First-principles data

r2SCAN+U run on Magnéli phase V₈O₁₅ finished: energy of formation = -2.48 eV per atom [observed: formation enthalpy -5526.2 kJ/mol, or -2.4902 eV/atom (298 K)]
DFT-r2SCAN run on InAl2As3 (Cc) finished: energy of formation = -0.54 eV per atom
DFT-r2SCAN run on C14 YRu₂ finished: energy of formation = -0.31 eV per atom
DFT-HSE06 run on BiO2 (C2/c), no spin finished: energy of formation = -0.90 eV per atom
DFT-r2SCAN run on Li₂BaSnTe₄ (I-42m) finished: energy of formation = -1.08 eV per atom
DFT-r2SCAN run on ZrSiSe (P4/nmm) finished: energy of formation = -1.21 eV per atom
r2SCAN+U+rVV10 run on Y5W2O12 (C2/m) finished: energy of formation = -3.39 eV per atom
DFT-r2SCAN run on YPt₃P (P4mm) finished: energy of formation = -1.11 eV per atom
r2SCAN+rVV10 run on TlIn₂I₃ (Cmcm) finished: energy of formation = -0.58 eV per atom
DFT-r2SCAN run on Ba4Ir2O9 (P321) finished: energy of formation = -2.10 eV per atom
HSE06+D3 run on Cd₃BeSe₄ (P-43m) finished: energy of formation = -0.71 eV per atom
DFT-r2SCAN run on Sc₅Sb₄S (I4/mmm) finished: energy of formation = -1.27 eV per atom
r2SCAN+rVV10 run on Hf7WN8 (Fm-3m) finished: energy of formation = -1.73 eV per atom
HSEsol run on La2ZnO4 (Pnma) finished: energy of formation = -2.98 eV per atom
DFT-r2SCAN run on In7OsV8O32 (C2/m) finished: energy of formation = -2.21 eV per atom
DFT-r2SCAN run on BaZnF₄ (Cmc2₁) finished: energy of formation = -3.41 eV per atom
r2SCAN+rVV10 run on CuCd24Be7Se32 (P-43m) finished: energy of formation = -0.71 eV per atom
DFT-r2SCAN run on Ir3Si4 (Pnma) finished: energy of formation = -0.71 eV per atom
DFT-HSE06 run on Cu6TaVS8 (P-4m2) finished: energy of formation = -0.74 eV per atom
DFT-r2SCAN run on W2P3 (C2/m) finished: energy of formation = -0.40 eV per atom
DFT-HSE06 run on NaBaYSe₃ (Cmcm) finished: energy of formation = -1.89 eV per atom
r2SCAN+U run on Co₁₆SiO₃(CO₃)₁₅ (R32) finished: energy of formation = -1.55 eV per atom
DFT-r2SCAN run on Ti₅TaC₅O (C2/m) finished: energy of formation = -1.31 eV per atom
r2SCAN+D4 run on ScSbSe₃ (P2₁/m) finished: energy of formation = -1.11 eV per atom